Computed values

PBEsol run on trigonal TiW3C2N2 [P3m1], +1.6% uniaxial strain along [1-100], other dimensions held finished: mean density of states in a window of roughly ±0.2 eV centred on EF = 0.363 states/eV per atom, ΔE vs. the undeformed cell = 4.649 meV per atom, σ_uniaxial (tensile > 0) = 10.09 GPa
LDA (VWN) run on cubic PbZrO3 (PZO) [Pm-3m], at 5 GPa finished: effective mass of electrons = 0.26 m_e
LDA run on rocksalt lead selenide, +3% uniaxial strain along [110] (remark: without LO-TO splitting) finished: highest phonon wavenumber at q = 0 (without LO–TO splitting) = 55 cm-1; vs observed: unstrained PbSe (NaCl type, Fm-3m): zone-centre TO phonon 44 cm⁻¹ (77 K)
HSEsol run on trigonal PbZn5Se3Te3 [P3m1] (remark: doubtful: the gap is so narrow that the bands may be crossed or inverted) finished: calculated band gap = 0.13 eV
PBE run on TaRe2S5Se, sheet finished: unit-cell edge length a = 3.219 angstrom, length of lattice vector b = 17.00 angstrom, avg. NN distance rNN = 2.415 angstrom, thickness between the outermost atoms = 3.271 angstrom, shortest Se–X distance (X in the first shell) = 2.538 angstrom, longest Se–X distance (X = first-shell neighbor) = 2.554 angstrom
PBE run on rhombohedral WNiSi4 [R-3m], at 2.5 GPa (remark: doubtful) finished: mean density of states in a window of roughly ±0.2 eV centred on EF = 0.195 states/eV per atom
PET-MAD-S 1.6 (machine-learned potential) run on ZrSnTe4 [P-4m2] finished: mean atomic volume = 32.1 Å^3/atom
LDA run on tetragonal Sr3ZrHf2O9 [P4/mmm], -2.25% biaxial strain in the (110) plane finished: calculated smallest direct gap = 3.526 eV
HSE06 run on rhombohedral Cd2SnGeO6 [R3], at 4 GPa finished: calculated smallest direct gap = 3.238 eV
PBE+D3(BJ) run on t-selenium finished: calculated band gap = 0.44 eV; vs observed: band gap 1.86 eV
PBEsol run on monoclinic ScAlB2N4 [Pm], -2% uniaxial strain along [001] finished: unit-cell edge length a = 4.466 angstrom, length of lattice vector b = 2.886 angstrom, c-axis lattice parameter = 5.247 angstrom, mass density = 3.677 g/cc, avg. NN distance rNN = 1.640 angstrom, shortest B–X distance (X in the first shell) = 1.502 angstrom
PBEsol run on monoclinic In3Al3Sb3PAs2 [Cm] finished: mean atomic volume = 27.9 Å^3/atom